hydroxylated monoclinic HfO2(-111), with 2.3 terminal OH, 2.3 bridging OH and 2.3 H2O per nm², recoil ejection of OH from the surface, COM kick to OH along the outward normal, E_recoil = 8.088 eV, 1 O-Hf bond to slab, group's O at depth 0.56 Å from topmost atom, A_cell = 1.31 nm², T = 0 K, one run by r²SCAN molecular dynamics (remark: the fragment may still share charge with the slab where its flight was stopped) → normal kinetic energy of OH at 50.29 fs 2.45 eV, normal kinetic energy of OH at 59.24 fs 2.13 eV, normal kinetic energy of OH at 70.11 fs 1.93 eV, normal kinetic energy of OH at 81.09 fs 1.79 eV